Simulation summary

Crystal & Case & Theory & Remark & Isotropic ¹⁷O hyperfine coupling [MHz] & Principal ¹⁷O hyperfine value (smallest in size) [MHz] & Principal ¹⁷O hyperfine value (middle in size) [MHz] & Principal ¹⁷O hyperfine value (largest in size) [MHz] \\
\hline
amorphous InGaZnO4 & O atom (neighbours Zn at 1.96 Å (which has 4 O), In at 2.15 Å (5 O), In at 2.16 Å (5 O), Zn at 2.36 Å (6 O); H at 2.26 Å; 2.26 Å from the defect) at interstitial H (charge 0; as H on metal; nearest metals Zn at 1.7 Å, Zn at 1.8 Å, In at 2.4 Å, Zn at 2.5 Å and In at 3.2 Å) & LAK on r²SCAN geometries & a learned potential made the glass; this form is never the stable one in HSE06 & -47.0 & -17.0 & -18.0 & -107 \\